lead metastannate (P-31c) by DFT (r2SCAN) => magnetization M 0.00 μB per atom
Mn3FeGaS6 (P3m1) by DFT (r2SCAN) => enthalpy of formation -0.89 eV atom⁻¹
Na2(OH)I (Cmcm) by DFT-PBE => average volume per atom 32.1 Å³ per atom
ZrCo4Au (F-43m) by DFT (r2SCAN) => largest site-resolved magnetic moment 1.83 Bohr magnetons, magnetization 0.89 T, absolute spin polarisation at the Fermi level 47 %, ferromagnetic stabilization energy relative to the lowest competing magnetic order 58 meV per magnetic atom
BaFe2(PO4)2 (C2) by DFT (r2SCAN) => mass density 3.88 g cm⁻³, energy relative to competing phases 40 meV per atom, cohesion energy 5.51 eV atom⁻¹
Mn2O(SO4) (I4_1/amd) by r²SCAN+U => average volume per atom 12.3 Å³ per atom
ordered TiNI0.5Cl0.5 (P2_1/m), element: Ti by PBEsol+U+V => average U value from linear response theory 5.66 eV, average intersite interaction V with the ligands from linear-response theory 0.77 eV, d-orbital contribution to the valence band maximum from PBEsol+U+V 14 %
Cu3Co4O12 (Im-3) by DFT-PBE => largest site-resolved magnetic moment 0.93 Bohr magnetons, magnetization 0.38 T, absolute spin polarisation at the Fermi level 25 %, ferromagnetic stabilization energy relative to the lowest competing magnetic order 36 meV per magnetic atom
Rb3AcF6 (P2_1/c) by DFT (r2SCAN) => mass density 4.31 g cm⁻³, energy relative to competing phases 71 meV per atom, cohesion energy 4.60 eV atom⁻¹
RbSbO2F2 (P4/mbm) by hybrid DFT (HSE06) => computed VBM–CBM gap 4.01 eV
YCu3Te3 (R-3) by r²SCAN+rVV10 => G-modulus 16 GPa, Young modulus 44 GPa
CaEuBe3O5 (P3) by DFT (r2SCAN) (remark: the magnetic order is undecided) => magnetization M 0.70 μB per atom